DFT results

According to r²SCAN, Y-doped tetragonal (P42/nmc) HfO$_{2}$ with Y on 6.25% of cation sites and compensating vacancies on 1.56% of O sites (clamped to the polar phase's (111) plane at +3% biaxial strain, in its own lowest orientation, one quasi-random Hf30Y2O63 cell) (remark: the same calculation in r2SCAN+rVV10 missed its lab check; the tetragonal cell is distorted, and is tetragonal only on average) has a mean static k value at fixed strain of 28.8, a clamped out-of-plane static dielectric constant, with the fourfold axis tilted about 55° from the normal of 23.6, a lowest principal low-frequency permittivity at constant strain, electronic plus ionic of 19.1, an intermediate principal clamped static permittivity ε^S of 29.4 and a maximum principal static dielectric constant, strain-clamped of 38.0.
According to LAK on r2SCAN geometries, a Zn atom (bonded to 4 O; 2.46 Å from the defect) at interstitial H (charge +1; as a hydroxyl; nearest metals Zn at 2.4 Å, Zn at 2.5 Å, Ga at 2.6 Å, In at 2.7 Å and In at 2.8 Å) in non-crystalline In–Ga–Zn oxide with [In]:[Ga]:[Zn] = 4:2:3 (remark: such values missed their lab check; a learned potential made the glass) has a ⁶⁷Zn C_Q of 22.9 MHz.
At the HSE06 on r2SCAN geometries level, an O atom (bonded to 3 In and 1 Ga; 2.81 Å from the defect) at an O vacancy holding one H (charge +1; as H on metal; the missing O was bonded to 1 In and 2 Ga; nearest metals Ga at 1.8 Å, Ga at 2.2 Å, In at 2.3 Å, In at 3.2 Å and Ga at 3.2 Å) in In-Ga-O in the amorphous phase (In:Ga at. ratio 3:1) (remark: such values missed their lab check; a learned potential made the glass; the sign means little, as η is near 1) shows a nuclear quadrupole coupling constant C_Q of ¹⁷O of 2.36 MHz.
According to r²SCAN, an ordered alloy with scandium at a site fraction x = 1/6 on the aluminum sublattice of aluminum nitride (AlN) (P6$_{3}$mc) (wurtzite structure, neutral Al5ScN6 cell of symmetry P31m, in shear on (10-10) along [-12-10], other stresses relaxed) (remark: not checked against measurements; earlier instabilities weren't tested) has an ideal shear strength (first maximum of the true stress) of 14.8 GPa, an engineering shear strain γ$_{m}$ corresponding to the stress maximum of 22.3 % and a relative change in theoretical shear strength compared with the undoped material of -25.8 %.
According to HSE06 ΔSCF on r2SCAN geometries, an O atom (neighbours Ga at 1.98 Å (which has 5 O), Ga at 2.04 Å (5 O), Zn at 2.11 Å (4 O), In at 2.15 Å (5 O); 2.53 Å from the defect) at an O vacancy holding one H (charge +1; as H on metal; the missing O was bonded to 1 In, 1 Ga and 1 Zn; nearest metals Zn at 1.7 Å, In at 2.1 Å, Ga at 2.5 Å, Ga at 3.0 Å and Zn at 3.6 Å) in non-crystalline In–Ga–Zn oxide with [In]:[Ga]:[Zn] = 2:1:1 (remark: not checked against measurements; a learned potential made the glass; includes a lasting rearrangement of the glass; without the cell's charged background, about 0.2 eV higher per unit of positive charge) has an oxygen 1s core-level binding energy minus its mean value in the film without defects of 0.37 eV.
At the r2SCAN+rVV10//rev-vdW-DF2 level, Cu(dmap)2 adsorbed on Cu(111) (dmap: 1-dimethylamino-2-propoxide) (remark: the same calculation in rev-vdW-DF2 missed its lab check) shows an energy of adsorption (negative = exothermic) of -2.65 eV and an E$_{f}$ [Cu(s)/CH$_{4}$(g)/H$_{2}$O(g)/NH$_{3}$(g)/H$_{2}$(g) references] of 8.88 eV.
At the transition-state theory on rev-vdW-DF2//r2SCAN+rVV10 level, the reaction O-[C3H9Si]* + AlMe3 → O-AlMe2* + [C3H9Si]Me (AlMe3 = trimethylaluminium) at a full inhibitor layer of (dimethylamino)trimethylsilane (bound by SiMe3(NMe2) + H* → SiC3H9* + C2H7N; 2.7 per nm²) on amorphous Al$_{2}$O$_{3}$ film surface with an areal OH density of 7.2/nm² (1.11 nm² cell, gas at 10 Pa) (remark: not checked against measurements; one patch of a glass that a learned potential made; the slab has a lower form; with estimated vibrations) shows a log10 of the net rate per site in s⁻¹ at 150 °C, ignoring competing reactions of -11.2, a log10 of the net rate per site in s⁻¹ at 250 °C, ignoring competing reactions of -9.5 and a log10 of the net rate per site in s⁻¹ at 350 °C, ignoring competing reactions of -8.3.
At the a collision-limit estimate on ωB97M-V//PBE0-D3(BJ) level, the gas-phase reaction [FeCl2]2 → 2 FeCl2 (remark: not checked against measurements; spin-contaminated; a ground state's spin is unsure) shows an upper-bound log10 k(p→∞) at 200 °C, with k in s⁻¹ of 2.4, an upper-bound log10 k(p→∞) at 300 °C, with k in s⁻¹ of 5.2 and an upper-bound log10 k(p→∞) at 400 °C, with k in s⁻¹ of 7.1.
At the transition-state theory on HSE06-D3(BJ)//r2SCAN+rVV10 level, the reaction O-H* + SiHCl3 → O-SiHCl2* + HCl (first ligand exchange) on OH-covered a-SiO$_{2}$ with 4.1 OH nm⁻² (1.45 nm² cell) (remark: r2SCAN+rVV10 missed its lab check on barriers; one patch of a glass that a learned potential made) shows a log10 of the gas-surface reaction rate in s⁻¹ per free site at a reactant gas pressure of 1 Torr and 100 °C of -4.2, a log10 of the gas-surface reaction rate in s⁻¹ per free site at a reactant gas pressure of 1 Torr and 200 °C of -3.2, a log10 of the gas-surface reaction rate in s⁻¹ per free site at a reactant gas pressure of 1 Torr and 300 °C of -2.6, a log10 of the gas-surface reaction rate in s⁻¹ per free site at a reactant gas pressure of 1 Torr and 400 °C of -2.2, a log10 of the rate constant in s⁻¹ from the adsorbed state at 100 °C of -2.6 and a log10 of the rate constant in s⁻¹ from the adsorbed state at 200 °C of 0.3.
According to B2GP-PLYP-D3(BJ)//ωB97X-D3(BJ), the electron-induced heterolytic dissociation Ru(C$_{6}$H$_{6}$)$_{2}$ → Ru(C$_{6}$H$_{6}$)⁻ + C$_{6}$H$_{6}$⁺ in the gas phase (remark: not checked against measurements) has a thermochemical threshold E$_{th}$(0 K) of 11.06 eV.
At the r²SCAN level, a Ga atom (bonded to 4 O; to 5 O without the defect; 2.18 Å from the defect) at an O vacancy holding one H (charge +1; as H on metal; the missing O was bonded to 1 In, 1 Ga and 2 Zn; nearest metals Zn at 1.7 Å, Zn at 1.9 Å, Ga at 2.2 Å, In at 2.5 Å and Zn at 3.1 Å) in underdense amorphous InGaZnO$_{4}$ of density 4.75 g/cm³ (remark: such values missed their lab check; a learned potential made the glass) shows a ⁷¹Ga quadrupolar coupling constant C_Q of 32.1 MHz and an asymmetry η$_{Q}$ of the quadrupole coupling tensor of 0.04.
According to RPBE + transition-state theory with r2SCAN vibrations, adsorbed atomic Cu on Al/Cu-terminated CuAl(20-1) (C2/m phase) (top atoms shifted to the lowest form found in the cut's own cell, cell with β = 125°) (remark: the same calculation in r2SCAN missed its lab check on pure metals' adatoms; this form of the face wouldn't be stable in equilibrium) has a base-10 logarithm of the defect diffusion coefficient (cm²/s) parallel to [0-10] at 300 °C of -7.2, a log10 of the surface-layer thickness–diffusivity product for mass transport (δD, cm^3 s^-1), 100 °C, along [0-10], at exact stoichiometry of -23.5, a log10 of the surface-layer thickness–diffusivity product for mass transport (δD, cm^3 s^-1), 300 °C, along [0-10], at exact stoichiometry of -18.9 and a log10 of the surface-layer thickness–diffusivity product for mass transport (δD, cm^3 s^-1), 400 °C, along [0-10], at exact stoichiometry of -17.6.
At the r2SCAN+rVV10 level, a gain peak (mostly the C-C stretch of CH bonded to two C) in the infrared difference spectrum (after less before, reacting groups only, field normal to the surface, 20 cm-1 line width) of the step OH* + aniline → NHPh* + H2O on hydroxylated (-111) face of monoclinic-phase HfO$_{2}$ with singly coordinated OH at 2.3 nm⁻² and bridging OH at 2.3 nm⁻² (1.3 nm² cell) (remark: not checked against measurements; the product may have lower forms) shows an increase in infrared intensity per cell (equivalent single line of the same height) of 21 km/mol.
At the DD-PBE0 on HSE06 geometries level, Nb at a substitutional site (Nb$_\text{Si}$) in silicon (Si) (charge 0, spin 1/2, about D2d symmetry, nucleus: Si with 4 Si at 2.35 to 2.36 Å, 4.5 Å from the atom with the most spin, mean of 4 alike) shows a ∫(ρ↑ − ρ↓) dV over the atom's Voronoi cell of 0.003 electrons.
According to LAK on r2SCAN geometries, a Zn atom (bonded to 4 O; 2.85 Å from the defect) at an O vacancy holding one H (charge +1; as H on metal; the missing O was bonded to 1 In, 1 Ga and 1 Zn; nearest metals Ga at 1.8 Å, In at 2.0 Å, Zn at 2.8 Å, In at 3.4 Å and Zn at 3.7 Å) in amorphous In-Ga-Zn oxide (In:Ga:Zn = 5:1:6) (remark: such values missed their lab check; a learned potential made the glass) has a ⁶⁷Zn C_Q of 26.1 MHz.
At the HSE06 ΔSCF on r2SCAN geometries level, a Ga atom (with a share of the trapped electrons; neighbours O at 1.88, 1.92 and 2.00 Å; nearest metal Ga at 2.41 Å; 2.68 Å from the defect) at interstitial H (charge -1; as a hydroxyl; nearest metals Ga at 2.4 Å, Ga at 2.5 Å, Zn at 2.5 Å, Ga at 2.7 Å and Ga at 2.9 Å) in Ga-Zn-O in the amorphous phase (Ga:Zn at. ratio 1:1) (remark: not checked against measurements; a learned potential made the glass; metals trap two of the electrons, and in HSE06 such forms are almost never as stable as charge +1; includes a lasting rearrangement of the glass; without the cell's charged background, about 0.2 eV higher per unit of positive charge) shows a gallium 2p core-level binding energy minus its mean value in the film without defects of -0.32 eV.